A neutral B interstitial defect (B_i) in Ta5Al3 [Fmmm] (cell size N_atoms = 32) was studied in DFT-r2SCAN, where its DOS within ~0.4 eV of EF equals 0.456 states/eV per atom. Within DFT-HSE06, the LaPt2ZnSi(100) surface [P4/nmm] (6.3-Å-thick slab) is found to have a vacuum work function of 3.73 eV. the RhCo4Al5(101) surface [P4/mmm] (11.2-Å-thick slab) was studied in DFT-HSE06, where its DOS within ~0.2 eV of EF equals 0.231 states/eV per atom, its spin polarisation of the electronic states near the Fermi level equals 7.64 % and its largest local magnetic moment (spin contribution) equals 1.980 μB. Within PET-OMat-S (machine-learned potential), the LaNi4Si2(101) surface [I4/mcm] (7.7-Å-thick slab) is found to have a surface formation energy of 1.45 J m⁻². A (110) thin film of MgMnAu2 (thickness ≈ 9 Å) was studied in HSE03, where its total magnetic moment per atom equals 1.16 μB/atom. Pt7Ni2 [P-31m] was studied in DFT-PBEsol, where its formation enthalpy equals -0.03 eV atom⁻¹. Within DFT-HSE06, BaRhCoSn2 [P4/nmm] is found to have a DOS within ~0.4 eV of EF of 0.569 states/eV per atom. Within DFT-r2SCAN, a neutral Mg vacancy (V_Mg) in Mg2CdZn2O5 [C2] (cell size N_atoms = 30) is found to have a mean outward relaxation of the nearest neighbours around the defect of 0.255 Å and a largest host-atom relaxation distance of 0.276 Å. Within HSEsol, a 2D form of Sb6S3Se2Te4 [Cm] (2 monolayers) (remark: doubtful) is found to have an electron affinity of 4.39 eV. Pt substituting for V in GdVO4 [I41/amd] (1 in 6) was studied in DFT-r2SCAN, where its net spin magnetization integrated over the cell equals 43 μB and its largest local magnetic moment (spin contribution) equals 6.755 μB. Co3RhAs4P4 [P1] was studied in DFT-PBEsol, where its electron effective mass equals 0.81 m_0. Within DFT-r2SCAN, W substituting for V in D022 VPd3 [I4/mmm] (1 in 8) is found to have a DOS within ~0.4 eV of EF of 0.818 states/eV per atom, a spin polarisation of the electronic states near the Fermi level of 37.02 % and a largest local magnetic moment (spin contribution) of 1.617 μB. Fe3Pb2Ge [P-6m2] was studied in v2-sregTM, where its DOS within ~0.4 eV of EF equals 0.620 states/eV per atom, its spin polarisation of the electronic states near the Fermi level equals -6.90 % and its largest local magnetic moment (spin contribution) equals 2.223 μB. Ru substituting for Co in LaCo [P63/mmc] (1 in 16) was studied in HISS, where its DOS within ~0.4 eV of EF equals 0.456 states/eV per atom, its spin polarisation of the electronic states near the Fermi level equals 1.58 %, its net spin magnetization integrated over the cell equals 7.805 μB and its largest local magnetic moment (spin contribution) equals 1.645 μB. A Ni-for-Rh substitution (Ni_Rh) (13-fold site) in MoRh3Al2 [P4/mmm] (1/12 substitution) was studied in DFT-HSE06, where its substitution energy equals 1.15 eV. MgCdHgZnS4 [I-4] was studied in MACE-MPA-0 (machine-learned potential), where its polycrystalline shear modulus in the Voigt-Reuss-Hill approximation equals 19.71 GPa, its Hill Young's modulus EH equals 52.86 GPa, its highest Γ-point phonon frequency of the simulation cell equals 317.8 cm-1, its mixing energy relative to Mg2HgZnS4 and Cd2HgZnS4 in the I-42m structure equals 0.121 meV per atom, its Poisson's ratio νH in the Hill approximation equals 0.341 and its longitudinal sound velocity vl (polycrystalline) equals 4.217 km s⁻¹.